Calculated properties

We ran DFT (LDA) on Ge3C5 (Cm) and found that its energy of formation is 1.1 eV/atom.
We ran SevenNet-0 (machine-learned potential) on SbBAs2 (P-3m1) (remark: doubtful: it includes the strain energy of another functional's geometry) and found that its energy of formation is 0.2 eV/atom.
When TaNbN2 (C2/m) is calculated with DFT (LDA), the energy of formation is -1.6 eV/atom.
We ran DFT (PBEsol) on TiNbN2 (C2/m) and found that its energy of formation is -1.6 eV/atom.
We ran PET-MAD-S 1.6 (machine-learned potential) on CuGaSi (P4/nmm) and found that its energy of formation is 0.1 eV/atom.
When ZrWO5 (I4mm) is calculated with DFT (PBEsol), the energy of formation is -2.6 eV/atom.
When ordered InP0.5As0.5 (R3m) is calculated with DFT (PBEsol), the energy of formation is -0.2 eV/atom.
When TaW (I4_1/amd) is calculated with DFT (PBE), the energy of formation is -0.1 eV/atom.
We ran PBE+D3(BJ) on CuAlNBr (R3m) and found that its energy of formation is 0.0 eV/atom.
When TiV2Ni3 (P-3) is calculated with DFT (PBE), the energy of formation is -0.2 eV/atom.
When Sc3B5N8 (P3m1) is calculated with DFT (LDA) (remark: doubtful: it includes the strain energy of another functional's geometry), the energy of formation is -0.8 eV/atom.
When beta-gallium(II) sulfide (P6_3/mmc) is calculated with DFT (LDA), the energy of formation is -0.8 eV/atom. Experiment gives it a formation enthalpy of -50 kcal/mol, or -1.08 eV/atom (298 K).
We ran SCAN on a sheet of SnS (remark: doubtful: it includes the strain energy of another functional's geometry) and found that its energy of formation is -0.4 eV/atom.
We ran DFT (PBEsol) on ordered GeS0.5Se1.5 (C2) and found that its energy of formation is -0.2 eV/atom.
We ran PW91 on cesium magnesium chloride (CsMgCl3) (R-3m) (remark: doubtful: it includes the strain energy of another functional's geometry) and found that its energy of formation is -2.0 eV/atom.
When Sb4S3Se3 (Pm) is calculated with PBE+D3(BJ), the energy of formation is -0.3 eV/atom.
When ZrTa2IrSi4 (Pm) is calculated with DFT (PBE) (remark: doubtful: it includes the strain energy of another functional's geometry), the energy of formation is -0.4 eV/atom.
When zirconium germanate (ZrGeO4) (P4/nbm) is calculated with DFT (LDA) (remark: doubtful: it includes the strain energy of another functional's geometry), the energy of formation is -3.0 eV/atom.
We ran DFT (PBE) on Hf2Sn2PI (P4mm) and found that its energy of formation is -0.3 eV/atom.
When zirconium(IV) nitride (Zr3N4) (Fd-3m) is calculated with MACE-MPA-0 (machine-learned potential), the energy of formation is -1.5 eV/atom.
When FeCoPtMn (Pmmm) is calculated with DFT (PBEsol) (remark: not the ground state), the energy of formation is 0.0 eV/atom.
When Nb3Ru3SnGeSi2 (Pm) is calculated with PET-OMat-S (machine-learned potential), the energy of formation is -0.3 eV/atom.
We ran SevenNet-l3i5 (machine-learned potential) on Sc2CO (R3m) and found that its energy of formation is -1.6 eV/atom.
We ran DFT (LDA) on PbSnSb2 (P-6m2) and found that its energy of formation is 0.1 eV/atom.